Formula, System, Method, Remark, Result
cadmium germanium arsenide (110) [I-42d]/RbSmSe₂ (10-11) [R-3m] interface, -, r2SCAN+rVV10 with HSE06 band edges, 4f levels left out, valence offset (film less substrate) 0.94 eV; conduction offset (film less substrate) -1.12 eV
neodymium monoselenide (100) [Fm-3m]/zinc telluride (100) [F-43m], -, r2SCAN+rVV10, -, shortest distance across 3.04 Å; interface dipole -1.56 eV
copper gallium diselenide (110) [I-42d]/zinc germanium arsenide (110) [I-42d] interface, -, r2SCAN+rVV10 with HSE06 band edges, not checked against measurements, valence offset (film less substrate) -0.44 eV; conduction offset (film less substrate) -0.09 eV
ruthenium diphosphide (010) [Pnnm]/tantalum(V) nitride (001) [Cmcm], -, r2SCAN+rVV10, -, work of separation 1.80 J/m²; shortest distance across 1.67 Å; interface dipole 1.80 eV
I41/amd BaCu2O2(100) on R-3m GeSb2Te4(0001), -, r2SCAN+rVV10 with HSE06 band edges, -, valence offset (film less substrate) -0.57 eV
Zr2Ni on ZnO(0001), -, r2SCAN with HSE06 band edges, this method failed its lab check, electron barrier 0.16 eV; hole barrier 2.34 eV
TaRu (101) [P4/mmm]/HoTl (100) [Pm-3m], -, r2SCAN+rVV10, -, work of separation 3.26 J/m²; shortest distance across 2.62 Å; contact potential 1.14 eV
C2/m SrBi2O4(100) on R-3m RbTmO2(10-14), -, r2SCAN+rVV10, -, work of separation 0.48 J/m²; shortest distance across 2.56 Å; interface dipole 0.62 eV
zinc metasilicate (110) [C2/c]/zirconia (111) [Fm-3m], -, r2SCAN+rVV10, -, work of separation 1.31 J/m²; shortest distance across 1.90 Å; interface dipole 0.39 eV
vanadium monoboride (010) [Cmcm]/BaHfN₂ (001) [P4/nmm], -, r2SCAN+rVV10, -, shortest distance across 1.97 Å; interface dipole 3.94 eV
titanium nitride (001) on thortveitite-structured scandium disilicate (110), -, r2SCAN+rVV10, this method failed a lab check: a work of adhesion's change between two substrates, work of separation 1.02 J/m²; work of adhesion (at most twice the metal's surface energy) 1.02 J/m²; contact angle 115 degrees
Ta2Ni on AlN(000-1), -, r²SCAN, -, interface energy 2.65 J/m²
interstitial copper atom at the interface of AlN grown on (0001)-oriented GaN, 2.85×10¹⁴ per cm², HSE06, -, segregation energy (from the interior of GaN) 0.18 eV; segregation energy (from the interior of AlN) -0.53 eV; partition energy (inside AlN less inside GaN) 0.71 eV
amorphous SiO₂/largely crystalline HfO₂ with an oxide layer whose cations are 75% Sr and 25% Sc, -, r²SCAN, a learned potential made the glass, threshold shift -0.955 V; added thickness 2.396 Å; energy per cation from its crystalline oxide -0.837 eV
amorphous Mg0.9Zr0.1O1.1 on 4H-SiC, -, r²SCAN, a learned potential made the glass, insulator density 3.234 g/cm³; insulator's optical permittivity 3.061
niobium (110) on K-terminated cubic perovskite-structured potassium magnesium fluoride (001), -, r2SCAN+rVV10, the interface didn't stay intact, spacing 2.47 Å
CrPt₃–4H-SiC (0001) interface, -, r2SCAN with HSE06 band edges, this method failed its lab check, electron barrier 2.02 eV; hole barrier 1.12 eV
hafnium nitride–diamond (001) interface, -, r2SCAN with HSE06 band edges, this method failed its lab check, electron barrier 4.69 eV; hole barrier 0.61 eV
magnesium fluoride (101) [P4₂/mnm]/rhodium (111) [Fm-3m], -, r2SCAN+rVV10, this method missed its lab check, electronic permittivity of the film along the normal 1.98
Ga₀.₁₈₇₅Al₀.₈₁₂₅N/aluminum nitride heterojunction (substrate: Al₀.₅Ga₀.₅N(0001)), -, HSE06 + SOC, this method failed a lab check: barrier for holes, hole barrier from the first layer into the second 0.062 eV
Zr₂Rh–InGaP₂ (001) interface, -, r²SCAN, -, interface energy -1.01 J/m²
BaHf₀.₅Zr₀.₅O₃/strontium hafnate heterojunction (substrate: SrHfO₃(001)), -, a dielectric-dependent hybrid + SOC, this method failed a lab check: barrier for electrons, electron barrier from the first layer into the second 0.846 eV
P42/mnm MoO2(101) on P63/mmc RhTe(10-10), -, r2SCAN+rVV10, -, work of separation 0.71 J/m²; shortest distance across 2.76 Å
R32 Ni3Se2(10-11) on F-43m GaSb(110), -, r2SCAN+rVV10, -, shortest distance across 2.47 Å; interface dipole 0.19 eV
niobium pentoxide (100) [C2/c]/silver aluminum telluride (101) [I-42d] interface, -, r2SCAN+rVV10 with HSE06 band edges, -, valence offset (film less substrate) -3.55 eV; conduction offset (film less substrate) -1.40 eV
titanium carbide–diamond (001) interface, -, r2SCAN with HSE06 band edges, this method failed its lab check, electron barrier 3.85 eV; hole barrier 1.45 eV
Ta₂GaC (0001) [P6₃/mmc]/calcium iodide (0001) [P-3m1], -, r2SCAN+rVV10, this method failed a lab check: work of separation, work of separation 0.46 J/m²
Pm-3m MgPd(110) on I-42d AgGaS2(110), -, r2SCAN+rVV10, this method failed a lab check: work of separation, work of separation 1.36 J/m²
copper gallium diselenide (110) [I-42d]/beryllium telluride (110) [F-43m] interface, -, HSE06, this method missed its lab check, conduction offset (film less substrate) -1.24 eV
osmium (0001) on Sc-terminated aluminium diboride-structured scandium diboride (11−21), -, r2SCAN+rVV10, -, work of separation 3.13 J/m²; work of adhesion (at most twice the metal's surface energy) 3.13 J/m²; contact angle 98 degrees; spacing 1.91 Å
Ba₂ZrO₄ (001) [I4/mmm]/gallium arsenide (110) [F-43m] interface, -, r2SCAN+rVV10 with HSE06 band edges, -, valence offset (film less substrate) -1.92 eV; conduction offset (film less substrate) 1.39 eV
PtTe–zinc oxide (000-1) interface, -, r²SCAN, -, interface energy 1.10 J/m²